Fm-3m KF(100) on P42/nmc HfO2(101), fit 4 | r2SCAN+rVV10 with HSE06 band edges | VBO (film − the substrate) -1.09 eV | CBO (film − the substrate) 1.00 eV